Simulation summary

| crystal | case | theory | remark | mean differential reaction energy over the range from zero to this coverage [eV] |
|---|---|---|---|---|
| mono-H-terminated Si(100)-(2×1) (one H bonded to each dimer atom) following adsorption of 0.8 HCl per nm² | reaction HCl(g) → HCl(surface, split or whole), 1.18 nm² slab cell | rev-vdW-DF2//r²SCAN+rVV10 | r2SCAN+rVV10 missed its lab check on metals; a rebuilt layer, which a real surface needn't reach | -1.02 |